Simulation summary

| Formula | Symmetry | Case | Method | Remark | Result |
|---|---|---|---|---|---|
| α-gallium mononitride | - | Re$_{Ga}$ center, in its lowest form at each charge | HSEsol | not checked against measurements | transition level above valence band (+1/0) 2.83 eV; pressure coefficient of the transition level's height above the valence band (+1/0) -1 meV/GPa; pressure coefficient of the transition level's depth below the conduction band (+1/0) 37 meV/GPa |
| alpha-aluminium oxide | - | Ru$_{Al}$ center, net spin 1 μB at charge -4 and 0 μB at charge -5 | HISS | one charge is never the lowest (negative U); an unsure charge correction | mass-weighted displacement ΔQ between the charge states (-4/-5) 1.96 amu^½ Å; largest displacement of an atom between the charge states (-4/-5) 0.21 Å |
| Zn_6/m-HfO$_2$($\bar{1}$11) (clean surface) | - | lowest form found, unreacted with the surface | HSE06+D3(BJ)//r2SCAN+rVV10 | the same calculation in r2SCAN+rVV10 missed its lab check | binding energy per atom against isolated adatoms (positive if bound) 0.29 eV; binding energy per atom against free atoms (positive if bound) 0.74 eV; energy to split into adsorbed clusters of 4 and 2 atoms 0.84 eV |
| native cobalt oxide, modelled as wurtzite CoO(0001) with 5.7 bridging OH/nm² | - | reaction HfCl4 → HfCl3* + Cl*, 1.40 nm² cell | r2SCAN+rVV10 | this method missed its lab check on barriers | transition-state energy (relative to the separated reactants) -2.76 eV |
| the second transition state in the aqueous oxidation of the Si-Ge bond of Si(GeH3)(OH)2-GeH3 (a cluster model of SiGe) by ClO⁻ | - | 3 further explicit waters, etchant at 1 mol/L, multistep oxidation; at this point: Ge-O forms, Si-Ge breaks and O-Cl breaks | B3LYP-D4/C-PCM | - | Si-Ge distance (bond to the leaving group) 2.471 Å; magnitude of the imaginary frequency 212 cm-1 |
| CoCl$_2$ in its bulk form | R-3m | etch reaction CoCl2(s) + 2 CH4(g) → Co(CH3)2(g) + 2 HCl(g) | HSE06-D3(BJ)//r2SCAN+rVV10 | only r2SCAN+rVV10 has a lab check's verdict | overall reaction energy per atom removed 6.35 eV |
| tungstic oxide (WO$_3$) | P2$_1$/c, no. 14 | Ru$_{W}$ center | DD-RSH-CAM | less sure for a partly filled d or f shell; a lower state may be missing | transition level above valence band (-2/-3) 3.35 eV; transition level below conduction band (-2/-3) 0.54 eV |
| ZB gallium monoarsenide | - | Sc$_{Ga}$ center, in the growth that favours it most, with chemical potentials relative to the elements of -3.19 eV for Sc and -0.9 eV for Ga | r2SCAN with HSE06 band edges | not checked against measurements | formation energy with Fermi level at valence band top (charge 0) 1.66 eV; formation energy with Fermi level at valence band top (charge -1) 3.67 eV; formation energy with Fermi level in mid gap 1.66 eV |
| beta-Ni$_3$Sb | - | r2SCAN structure | hybrid DFT (HSE06) | the lattice has imaginary phonons at 295 K in one or more functionals | mean Fermi velocity 8.18 ×10⁵ m/s |
| ScAl7N8 | Cm | Na on Sc's site, an ordered alloy | r2SCAN with HSE06 band edges + a polaron self-interaction correction | such peaks were too low in GaN | emission peak if radiative (electron capture at charge -1) 2.27 eV |
| bare (110) face of molybdenum | - | H2 adsorbed on a full inhibitor layer of 3-hexyne (bound by hexyne → C6H9* + ½ H2; 3.3 per nm²), 1.54 nm² cell | RPBE//r2SCAN+rVV10 | r2SCAN+rVV10 missed its lab check on layers' densities and losses; the reference surface relaxed to a lower form | molecular adsorption energy (negative if bound) 0.21 eV |
| the 180° domain wall on (100) in polar orthorhombic (Pca21) ZrO2 | - | with the tetragonal pattern kept and the polar layers in register, strained across the polar axis by +1.5% along a and 0% along b | HSE06 on r2SCAN+rVV10 geometries | not checked against measurements | wall energy 160.3 mJ/m²; barrier for the whole wall to move one step (with oxygen staying in its cation tetrahedron) 79.9 mJ/m² |